Computed values

| Crystal | Case | Method | Remark | Molecular adsorption energy (negative if bound) [eV] |
|---|---|---|---|---|
| amorphous SiO2 with 4.1 OH per 100 Å² of surface | p-toluidine adsorbed, in-plane cell area 1.45 nm² | ωB97M-V//r2SCAN+rVV10 | not checked against measurements; one patch of a glass that a learned potential made; the slab has a lower form | -1.18 |